First-principles data

At the HSE06-D3(BJ)//r2SCAN+rVV10 level, the reaction SiH3CH3(g) → SiH2CH3* + H* (dissociative adsorption) at the two atoms of one dimer (bare Si and bare Si) on clean Si(001)-2×1 at an in-plane strain of −3.0% (2.22 nm² cell) (remark: not checked against measurements) shows an adsorption energy before reaction (negative if bound) of -0.71 eV and a ΔE<sub>rxn</sub> from the separated reactants to the product of -2.39 eV.
According to HSE06-D3(BJ)//r2SCAN+rVV10, the etch step (*O)3Ti(OH) + HCl(g) → (*O)3TiCl + H2O(g) (HCl replacing OH; Ti in place of the reacting Si atom) on α-cristobalite SiO2(101) with 4.9 single silanols per nm² (1.63 nm² cell) (remark: not checked against measurements) has a reactant adsorption energy (negative if bound) of -0.41 eV, an E(separated products) − E(separated reactants) of -0.32 eV, a relative energy of the adsorbed product state (separated reactants = 0) of -0.91 eV and a desorption energy of the gas-phase product of 0.59 eV.